Q: What does DFT-PBEsol give for a Si-on-Al substitution (SiAl) (site 1 of 6) in Al₂AsSb (space group Pm) (substituted fraction x = 1/12)?
A: The substitutional energy is 1.3 eV.

Task: estimate the PBEsol+D3 result for a P-on-S substitution (PS) (site 4 of 4) in PbZnS₂ (space group P3m1) (substituted fraction x = 1/16) (remark: doubtful: it includes the strain energy of another functional's geometry).
Answer: substitutional energy 1.1 eV

Q: What does DFT-HSE06 give for a Cl-on-Te substitution (ClTe) (site 5 of 6) in Cd₃Zn₅Te₈ (space group Pmm2) (substituted fraction x = 1/16) (remark: doubtful)?
A: The substitutional energy is 0.9 eV.

Q: What does DFT-HSE06 give for a Ge-on-O substitution (Ge_{O}) in rutile VO₂ (space group P4₂/mnm) (substituted fraction x = 1/16) (remark: doubtful: the cells may differ in a second way, such as a distortion that only some of them made, so their differences needn't come from the stated change)?
A: The substitutional energy is 1.0 eV.

Task: estimate the mBEEF result for W substituting for Mo in Mo2CrMn3 (space group R-3m) (1 in 8) (remark: doubtful: it includes the strain energy of another functional's geometry).
Answer: substitutional energy -1.6 eV

Q: What does DFT-r2SCAN give for Zr substituting for Sr in SrZn5 (space group P6/mmm) (1 in 6)?
A: The substitutional energy is 0.5 eV.

Task: estimate the DFT-HSE06 result for an Au-on-Cd substitution (AuCd) in CdGe₂O₅ (space group P1̄) (substituted fraction x = 1/4) (remark: doubtful: it includes the strain energy of another functional's geometry).
Answer: substitutional energy 4.0 eV

Q: What does r2SCAN+SOC give for a Si-on-As substitution (SiAs) (site 1 of 2) in Ga₄PAs₂Sb (space group Pm) (substituted fraction x = 1/8) (remark: doubtful: it includes the strain energy of another functional's geometry)?
A: The substitutional energy is 1.3 eV.